First-principles data

Crystal & Symmetry & Theory & Result \\
\hline
CaNi$_2$Pt$_3$ & P6/mmm & r2SCAN & net magnetic moment 0.0 μB per atom \\
HgGa2Se2 & P-6m2 & r2SCAN+rVV10 & formation energy -0.5 eV per atom \\
YBi$_2$S$_4$Br & C2/m & HSE06 & computed band gap 2.5 eV \\
FeSeS & Pmn2$_1$ & r2SCAN & density 6.18 g/cm³; cohesive energy 3.77 eV/atom \\